compound; case; theory; total net spin on manganese atoms [electrons]; total net spin on oxygen atoms [electrons]; total net spin on zirconium atoms [electrons]
m-ZrO2; manganese replacing zirconium (MnZr), charge state 0, total spin 3/2, approximate point group C1; DD-PBE0 on HSE06 geometries; 3.03; -0.06; 0.03